First-principles data

splitting of surface-bound HCOOH into surface-bound HCOO and H on the ruthenium (0001) surface already carrying 1.9 ethylcyclopentadienyl ligands per square nanometer, 1.59 nm² cell | r2SCAN+rVV10//rev-vdW-DF2 (remark: the same calculation in rev-vdW-DF2 missed its lab check on clean surfaces' barriers; any barrier to entering the layer is left out) | apparent activation energy relative to the gas-phase reactant: -0.77 eV
Er-doped polar orthorhombic ZrO2 (Pca2₁) with Er on 6.25% of cation sites and charge-compensating vacancies on 1.56% of O sites, (111) film at +2% biaxial strain, one quasi-random Zr30Er2O63 cell | DFT (PBEsol) (remark: not checked against measurements) | mean static relative permittivity at constant strain: 30.7 | static dielectric constant perpendicular to the film plane at constant strain: 29.7 | average high-frequency dielectric constant ε_∞: 5.41 | low-frequency dielectric constant along [100], the long axis, at constant strain: 23.7 | ε_22^S (static): 32.1 | static dielectric constant along the polar c axis at fixed strain: 36.3